Computed values

trigonal WNb2S4Se2 (P3m1, no. 156)
functional: vdW-DF2
theoretical bandgap energy: 0.00 eV

hexagonal Sc3RuIr2Al3 (P-62m, no. 189), -3.6% uniaxial deformation along [0001], cell otherwise fixed
functional: LAK
theoretical bandgap energy: 0.00 eV

tetragonal cadmium orthogermanate (Cd2GeO4) (I4/mmm, no. 139)
functional: HSE06
theoretical bandgap energy: 2.31 eV
observed: Cd2GeO4 (amorphous): optical gap = 3.4 eV

rhombohedral CaNiCl6 (R-3, no. 148)
functional: HSE12s
theoretical bandgap energy: 1.96 eV